DFT results

W (110), bare, reaction Si2Cl6 → Si(SiCl3)Cl2* + Cl* at a full inhibitor layer of aniline (bound by aniline → C6H6N* + ½ H2; 2.7 per nm²), less one molecule per cell,, 1.48 nm² supercell | r2SCAN+rVV10 (remark: other bonds change too) | reacting Si-Cl distance at the transition state 2.65 angstrom | reacting Si-W distance at the transition state 2.51 angstrom | reacting Cl-W distance at the transition state 3.49 angstrom